Calculated properties

compound  system  functional  remark  result
amorphous SiO2 with 4.1 OH per nm²  reaction Ru(tmm)(CO)3 → Ru(tmm)(CO)2* + CO (Ru(tmm)(CO)3 = tricarbonyl(trimethylenemethane)ruthenium) at a full inhibitor layer of 1,3-dimethylimidazol-2-ylidene (bound by IMe + H* → C5H9N2*; 0.7 per nm²), 1.45 nm² cell  rev-vdW-DF2//r2SCAN+rVV10  not checked against measurements; from a constrained structure, not a true saddle; one patch of a glass that a learned potential made; the slab has a lower form  apparent activation energy relative to the separated reactants 1.04 eV; Ea from the adsorbed state 1.67 eV; shift of the transition-state energy by the inhibitor, inhibited less uninhibited surface, each at its best site -0.05 eV
clean W(110)  reaction [C4H10O3P]H* + HfCp(NMe2)3 → [C4H10O3P]Hf(C5H5)(NMe2)2* + HNMe2 (HfCp(NMe2)3 = (cyclopentadienyl)tris(dimethylamido)hafnium) at a full inhibitor layer of butylphosphonic acid (bound by BuPO3H2 → PC4H10O3* + ½ H2; 5.4 per nm²), less one molecule per cell,, lateral cell area: 1.48 nm²  optB88-vdW//r2SCAN+rVV10  not checked against measurements; a higher saddle may lie on the way; an unconfirmed saddle; the reference layer relaxed to a lower form  apparent activation energy relative to the separated reactants 0.62 eV; Ea from the adsorbed state 1.42 eV
clean Ru(0001)  reaction Ru(tmm)(CO)3 → Ru(tmm)(CO)2* + CO* (Ru(tmm)(CO)3 = tricarbonyl(trimethylenemethane)ruthenium) at a full inhibitor layer of 1,3-dimethylimidazol-2-ylidene (bound by IMe → C5H7N2* + ½ H2; 3.8 per nm²), lateral cell area: 1.57 nm²  rev-vdW-DF2//r2SCAN+rVV10  not checked against measurements; from a constrained structure, not a true saddle  apparent activation energy relative to the separated reactants 3.85 eV; Ea from the adsorbed state 4.30 eV; shift of the transition-state energy by the inhibitor, inhibited less uninhibited surface, each at its best site 7.19 eV
NH2/NH-terminated amorphous Si3N4 (4.3 NH2/nm², 4.3 NH/nm²)  reaction Ru(tmm)(CO)3 → Ru(tmm)(CO)2* + CO (Ru(tmm)(CO)3 = tricarbonyl(trimethylenemethane)ruthenium) at a full inhibitor layer of acetylacetone (enol) (bound by Hacac + NH2* → C5H7O2* + NH3; 3.4 per nm²), lateral cell area: 1.16 nm²  rev-vdW-DF2//r2SCAN+rVV10  not checked against measurements; from a constrained structure, not a true saddle; its edge-sharing tetrahedra may be unusually reactive; one patch of a glass that a learned potential made; the slab has a lower form  apparent activation energy relative to the separated reactants 6.03 eV; Ea from the adsorbed state 6.45 eV; shift of the transition-state energy by the inhibitor, inhibited less uninhibited surface, each at its best site 5.04 eV